reaction MoHCp(CO)3* → MoCp(CO)3* + H* on Mo(110) precovered with 9.1 NH per nm², periodic surface cell of 1.75 square nanometres; r²SCAN+rVV10//rev-vdW-DF2 (remark: the same calculation in rev-vdW-DF2 missed its lab check on clean surfaces' barriers; an adsorbed state may be short-lived; it may split as it lands; the layer has a lower arrangement that the search missed; no saddle was found on the path); maximum energy along the proposed reaction path, relative to the adsorbed reactant 0.22 eV
β-Si₃N₄(0001) with 6.0 × 10¹⁴ NH₂/cm² and 6.0 × 10¹⁴ NH/cm², etch step (*N)2(*NH)GeF + HCl(g) → (*N)2GeClF···*NH2 (HCl adding across the Ge-N back bond (to *NH); Ge in place of the reacting Si atom), lateral cell size: 1.50 nm²; HSE06-D3(BJ)//r²SCAN+rVV10 with a ωB97M-V cluster correction (remark: not checked against measurements; a proton is already shared or passed in the adsorbed state); ΔE_ads prior to reaction (< 0 when bound) -1.00 eV
orthorhombic Mo₂C (dimolybdenum carbide) (space group No. 60), point defect Sb_C, chemical potentials bounded by the elemental phases or spontaneous vacancy formation, competing compounds not considered; PBEsol on r²SCAN geometries (remark: not checked against measurements); Sb impurity formation energy in the Mo-rich limit, referenced to bulk Sb 6.62 eV; Sb impurity formation energy in the C-rich limit, referenced to bulk Sb 7.22 eV
A-type lanthana, Ge_La–Oᵢ pair, energetically preferred configuration in each charge state; DFT-r2SCAN (remark: not checked against measurements); V_rel (q = -1, EF = VBM) 7.3 Å3; relaxation volume for q = -1, EF at the CBM 7.0 Å3; dΔE_f/dε for (001) in-plane biaxial strain (positive in tension), q = -1, εF = 0 at the VBM 89 meV/%; strain derivative of the defect formation energy for uniaxial stress along [100] (tensile strain positive), charge state -1, EF at the VBM, minimum over defect orientations 10 meV/%; upper limit over orientations of the formation energy vs. tensile strain slope, uniaxial stress along [100], charge -1, Fermi energy at the valence band edge 21 meV/%
amorphous In-Zn oxide (In:Zn = 2:1), In atom (bonded to 6 O; 3.80 Å from the defect) at interstitial H (charge -1; as H on metal; nearest metals In at 1.8 Å, In at 1.9 Å, Zn at 2.6 Å, In at 3.2 Å and Zn at 3.5 Å); DFT-r2SCAN (remark: such values missed their lab check, which had only other elements; a learned potential made the glass; usually not the lowest form at this charge); indium-115 quadrupolar coupling C_Q 166 MHz; EFG tensor asymmetry 0.84
P substituting for Si at the Σ9 (221)[1-10] symmetric tilt grain boundary in fluorite CoSi2, 0.79 solute atoms per nm²; DFT-r2SCAN (remark: not checked against measurements); segregation energy at the most favorable site relative to the corresponding bulk CoSi₂ site, negative if segregating -0.34 eV
amorphous Ga-Zn oxide (Ga:Zn = 2:1), Ga atom (bonded to 4 O; 3.06 Å from the defect) at interstitial H (charge +1; as a hydroxyl; nearest metals Ga at 2.2 Å, Ga at 2.4 Å, Ga at 2.6 Å, Ga at 3.1 Å and Zn at 3.3 Å); DFT-r2SCAN (remark: such values missed their lab check; a learned potential made the glass); ⁷¹Ga quadrupolar coupling constant C_Q -15.5 MHz; EFG tensor asymmetry 0.78
a free-standing (101) film of 8 cation layers cut from polar orthorhombic (Pca21) Hf0.5Zr0.5O2, polar axis c, Hf and Zr in alternate planes, with 1 HCl taken up on each face per 37 Å² cell; PBEsol on r²SCAN+rVV10 geometries (remark: not checked against measurements; includes the effect of the field from its faces' net charge; it may have no barrier to the lower form; only metastable); surface excess energy per unit area relative to the parent crystal and gaseous HCl at 0 K, averaged over both sides 0.730 J m-2; relative energy (references: bulk monoclinic P21/c and free HCl, 0 K) 265.0 meV per cation
WCl* → W* + Cl* on Si-terminated tetragonal WSi₂(112) with 4.8 preadsorbed I atoms per nm², periodic surface cell of 1.24 square nanometres; harmonic transition-state theory on r²SCAN+rVV10//rev-vdW-DF2 (remark: the same calculation in rev-vdW-DF2 missed its lab check on clean surfaces' barriers; the saddle has no imaginary mode on a rigid slab; the surface itself rearranges; the layer rearranges into a higher form than its reference, and a lower one may exist); log10 kf(200 °C) in s⁻¹ 9.0; log10 kf(300 °C) in s⁻¹ 9.6; log10 kf(400 °C) in s⁻¹ 10.0
As vacancy–F complex in the interface region of Al₂O₃ on the In-terminated (001) surface of InAs, 2.0 Å into InAs from interface 1 (cation-terminated top (001) face of InAs, in contact with Al₂O₃); DFT-r2SCAN (remark: one site in one model; a nearby site is lower; a lower state of another sort isn't counted; includes a wider rearrangement of the stack; the defect moves or rebonds away from this site; its depth differs with its charge; not checked against measurements); fluorine binding energy relative to the interstitial 7.3 Å inside InAs, with the Fermi level at the valence band maximum of InAs (positive if bound) 1.15 eV; energy gained by moving F from an interstitial site 7.3 Å into InAs to the bound site, EF at the gap centre of InAs 1.15 eV; E_bind(F) w.r.t. F_i 7.3 Å into InAs, positive if bound, EF at CBM(InAs) 1.15 eV
isolated Sn adatom on an h-BN monolayer; r²SCAN+rVV10 (remark: this method missed its lab check on barriers); adatom migration barrier for hopping in the most favorable direction 0.205 eV
Mg-Si co-doped wurtzite AlN with 8.33% Mg and 8.33% Si on the cation sites, uniform switching path through layered-hexagonal, (0001) film, ε_biax = -3%, one quasirandom Al₄₀Mg₄Si₄N₄₈ cell; DFT-PBEsol (remark: not checked against measurements); barrier height for polarization switching 627.4 meV per formula unit; energy difference between the reversed and initial states at fixed dopant positions 1.9 meV per formula unit; ferroelectric polarization Ps along c, half of the total reversal 2P_s 149.2 μC/cm2
a shorted capacitor of polar (Pca21) Hf0.5Zr0.5O2 (001) between Mo(110) electrodes, 8 cation planes thick, ordered alloy, bcc Mo strained to fit the film, abrupt single-domain model, polarization counted from cubic fluorite, with Zr in place of all the outermost cations at its top interface, polarized toward the top interface; TASK on r²SCAN+rVV10 geometries (remark: not checked against measurements); change in electron barrier height at the top interface relative to the stoichiometric interface 0.74 eV
hydroxylated α-Al₂O₃(0001) substrate with 5.1 × 10¹⁴ terminal and 5.1 × 10¹⁴ bridging OH groups per cm², surface O atom (bonded to 2 H and Al; donating an H bond to O; 0.3 Å below the adsorbate-free surface's top heavy atom) beside intact adsorbed acetic acid, surface coverage 0.73 nm⁻²; r²SCAN ΔSCF on r²SCAN+rVV10 geometries (remark: a bond of the surface opens); O 1s core-level binding energy (CLBE, from the surface's pre-adsorption vacuum level, aligned to one measured peak) 539.58 eV; O 1s binding energy shift relative to the substrate peak 3.06 eV; O 1s initial-state shift vs. the substrate line 1.91 eV; O 1s final-state shift vs. the substrate line 1.15 eV
H₃PO₄-induced splitting of Zr(OH)₃-OZr(OH)₃ (ZrO₂ model cluster) at its Zr–O bond under aqueous conditions, microsolvated by 4 extra waters, 1 mol/L etchant, metal binds the entering ligand first; ωB97M-V/SMD//B3LYP-D4 (remark: this method missed its lab check; includes the metal's uptake of water; the metal may hold too few waters; forms with a further bridge, which can be much lower, were left out); ΔEel(separated reactants → reactant complex) -202.3 kJ/mol; relative electronic energy of TS1 (Zr–O bond forming, separated reactants = 0) -177.5 kJ/mol; electronic energy change from the separated reactants to the first intermediate (metal bearing a new group other than water, bond still intact) -229.8 kJ/mol; electronic energy change from the isolated reactants to transition state 2 (hydrogen transfer) -190.2 kJ/mol; Eel(INT2) − Eel(separated reactants) with the bond intact and a new non-H2O ligand on the metal -194.3 kJ/mol; electronic energy of the third transition state (Zr–O bond breaking) with respect to the separated reactants -173.1 kJ/mol
otherwise hydrogen-terminated 4H-SiC(0001̄) surface with steps one bilayer high, reaction H(g) + CH3* → CH4(g) (abstraction by a radical) at a surface Si atom at a step's edge, next to an H-covered Si atom, in-plane cell area 2.62 nm²; rev-vdW-DF2//r²SCAN+rVV10 (remark: not checked against measurements); adsorption energy of the reactant before it reacts (negative values mean binding) -0.10 eV; reaction energy ΔE, separated reactants → adsorbed products (before desorption) -1.38 eV; ΔE_des of the gaseous product 0.14 eV
interstitial H near the Si₃N₄/Al₀.₂₅Ga₀.₇₅N interfaces on both polar faces, 2.0 Å into the amorphous Si3N4 from interface 2, the N face, (000-1), of Al0.25Ga0.75N against Si3N4, bonded to 1 N at charge +1, bonded to 1 N at charge -1; TASK (remark: one site in one model; includes a wider rearrangement of the stack; the defect moves or rebonds away from this site; the H stays a proton, with its electrons on the stack's own atoms; not converged with the cell's size; the same calculation in HSE06 missed its lab check); thermodynamic charge-state transition energy (+1/-1) from the valence band top of Al₀.₂₅Ga₀.₇₅N 2.13 eV
SiH₃CH₃ on Si-terminated Mo₃Si(110) with 11.1 C atoms per nm² preadsorbed, periodic surface cell of 1.35 square nanometres; r²SCAN+rVV10//rev-vdW-DF2 (remark: the same calculation in rev-vdW-DF2 missed its lab check on clean surfaces; the surface itself rearranges; the layer rearranges into a lower form than its reference; an adsorbed state may be short-lived; it may split as it lands; the layer has a lower arrangement that the search missed; may include a further rebuilding of the surface; it binds differently on the clean surface); adsorption energy relative to that on the clean surface (positive = destabilized) 1.10 eV
reaction Ir(EtCp)(cod)* → Ir(cyclo[CCH2CH2CHCHCH2CH2CH])(EtCp)* + H* on Ir(211) precovered with 7.7 O per nm², 1.82 nm² cell, cod: 1,5-cyclooctadiene; r²SCAN+rVV10//rev-vdW-DF2 (remark: the same calculation in rev-vdW-DF2 missed its lab check on clean surfaces' barriers; the barrier may be too high, as the path starts above the reactants' lowest state); transition-state energy relative to the adsorbed reactant 1.89 eV
TiSi2 (space group Cmcm), Mn migration by the interstitial mechanism, axes a < c < b; PBEsol on r²SCAN geometries (remark: not checked against measurements); migration barrier within the (010) plane 3.91 eV; upper-bound activation energy for migration in three dimensions 3.99 eV; formation energy of the highest transition state for Mn migration, referenced to bulk Mn 4.62 eV
R3m InGaZnO₄ with 25% of the Zn atoms replaced by Pb (3.1×10²¹ cm⁻³), ordered uncharged dopants of point symmetry m, crystal with separate gallium and zinc layers, r2SCAN-optimized lattice of the undoped material, spin-orbit effects ignored; LAK on r²SCAN geometries (remark: not checked against measurements; the host is distorted throughout the cell); EV(doped) − EV(undoped) with the host cores aligned -0.307 eV; spectral weight PKm(k) of the valence band edge state 79 %; Pb contribution to the valence band maximum 1.0 %
bare Ru(0001), band of the antisymmetric deformation of CH3 bonded to N (the lower in wavenumber of 2 such; 2 modes per cell) at the reacting site after the step Ti(NMe2)4 → Ti(NMe2)3* + NMe2*, 1.0 nm² cell; DFT-PBEsol (remark: such values missed their lab check in r2SCAN+rVV10; the product may have lower forms); intensity-weighted mean harmonic frequency 1291 cm⁻¹
O_i near the a-HfO₂/a-SiO₂ interface, d = 5.3 Å from interface 1 into a-HfO₂, bonding: 2 O (q = +2), 3 Hf (q = -2); DFT-HSE06 (remark: one site in one model; the defect moves or rebonds away from this site; not converged with the cell's size; this method missed its lab check; includes rebonding); ΔQ between the relaxed geometries of charge states 0 and -2 14.5 amu^½ Å
amorphous Ga-Zn oxide (Ga:Zn = 1:2), Zn atom (bonded to 4 O; 3.89 Å from the defect) at an O vacancy (charge +2; the missing O was bonded to 1 Ga and 2 Zn; nearest metals Zn at 2.3 Å, Zn at 2.6 Å, Ga at 2.9 Å, Zn at 3.1 Å and Zn at 3.1 Å); DFT-r2SCAN (remark: not checked against measurements; a learned potential made the glass; without the cell's charged background, about 0.2 eV higher per unit of positive charge; with the core hole its sign may differ); Zn 1s binding energy shift in the initial-state approximation, relative to the Zn mean in the pristine film -0.32 eV; defect-induced initial-state shift in the Zn 1s binding energy of the same atom 0.01 eV
amorphous In-Zn oxide (In:Zn = 5:1), In atom (bonded to 6 O; to 7 O without the defect; 3.69 Å from the defect) at an O vacancy holding one H (charge +1; as H on metal; the missing O was bonded to 1 In and 2 Zn; nearest metals Zn at 1.8 Å, Zn at 1.9 Å, In at 2.0 Å, In at 3.2 Å and In at 3.7 Å); DFT-r2SCAN (remark: such values missed their lab check, which had only other elements; a learned potential made the glass; the sign means little, as η is near 1); indium-115 quadrupolar coupling C_Q -243 MHz; EFG tensor asymmetry 0.99
bare TiN(100), surface Ti atom (bonded to 5 N, and to F and W of the adsorbate; 0.1 Å above the adsorbate-free surface's top heavy atom; one of 2 alike) beside the adsorbed product of the step WF5* → WF4* + F* (earlier: WF6 dissociates at its bond to F), coverage 0.86 per nm²; r²SCAN+rVV10 (remark: the product may have lower forms); min. Ti-N bond distance 2.12 Å; longest Ti-N bond distance 2.18 Å; titanium–fluorine bond distance to the adsorbate 2.12 Å; titanium–tungsten bond distance to the adsorbate 2.58 Å
antipolar orthorhombic (Pbca) Hf₀.₇₅Zr₀.₂₅O₂ doped with 6.25 cat.% Gd, charge-compensated by oxygen vacancies on 1.56% of the O sites, unstressed, disorder represented by a single Hf₂₃Zr₇Gd₂O₆₃ quasirandom cell; r²SCAN+rVV10; effective coordination number of gadolinium 6.9; mean bond distance of Gd to its bonded neighbours 2.316 Å; effective coordination number of hafnium 6.7; mean bond distance of Hf to its bonded neighbours 2.128 Å; effective coordination number of zirconium 6.6; mean bond distance of Zr to its bonded neighbours 2.143 Å
O vacancy plus F close to the interface between Al₂SiO₅ and the (0001) face of GaN, 1.1 Å deep in a-Al₂SiO₅ on N-face GaN (0001̄), interface 2; DFT-HSE06 (remark: one site in one model; a lower structure may be missing; not checked against measurements); passivation energy ΔE_pass w.r.t. molecular F₂ at EF − E_VBM = Eg/2 in GaN (< 0 if exothermic) -4.38 eV; passivation reaction energy (negative if exothermic) from HF, releasing 1/2 H₂, Fermi level at mid-gap of GaN -1.47 eV
gaseous YCl3(PH3), name: trichloro(phosphine)yttrium; binary-encounter-Bethe (BEB) theory on G0W0 levels//ωB97X-D3(BJ) (remark: not checked against measurements); ionization rate constant Kiz for Maxwellian electrons at Te = 2 eV 4.6e-16 m³/s; ionization rate constant Kiz for Maxwellian electrons at Te = 3 eV 4.3e-15 m³/s; ionization rate constant Kiz for Maxwellian electrons at Te = 5 eV 2.9e-14 m³/s; ionization rate constant Kiz for Maxwellian electrons at Te = 10 eV 1.5e-13 m³/s
anatase TiO2 (space group I41/amd), Fe on Ti's site, net spin 4 μB at charge +2 and 3 μB at charge +1; HISS (remark: the same atoms are lower as another defect; the spin is unsure; a lower electronic state was found; the host also self-traps holes; such barriers missed their lab check, and real ones can be far lower); Eb,p (classical, CC diagram, q = +1 before capture) 0.00 eV; Marcus barrier for hole capture in charge state +1 0.00 eV
GaN (gallium(III) nitride), point defect Re_Ga, charge +2, spin 1, about C3v symmetry, nucleus: N with 1 Re at 1.94 Å and 3 Ga at 2.03 Å, 1.94 Å from the atom with the most spin; r²SCAN on HSE06 geometries; e²Qq/h (¹⁴N) 0.57 MHz; local spin population from Voronoi analysis 0.113 electrons
InP (indium(III) phosphide), point defect Rh_In, spin-polarized, total moment 0 μB at charge state +2 and 1 μB at charge state +1; DD-r²SCAN; mass-weighted atomic displacement between the relaxed +2 and +1 charge states 2.41 amu^½ Å; max. atomic displacement, +2/+1 0.13 Å